DFT results

r2SCAN run on MgNiCuIn (#216) finished: unscreened intraband plasma energy = 7.27 eV, lowest plasmon frequency = 13.11 eV, total solar absorptance of an opaque surface = 34 %, daylight transmittance of a 10 nm film = 26 %, average interband ε₂ between 800 and 2500 nm = 7.0